Simulation summary

crystal; space group; theory; remark; mixing energy relative to Zr3N4 and Ge3N4 in the I-43d structure [meV/atom]
ZrGe2N4; I-42d; HSE06; doubtful: the cell and its end members may not have kept one structure; 84.62
Zr5GeN8; I-4; HSE06; doubtful: the cell and its end members may not have kept one structure; 177.8
ZrGe5N8; I-4; HSE06; doubtful: the cell and its end members may not have kept one structure; 94.64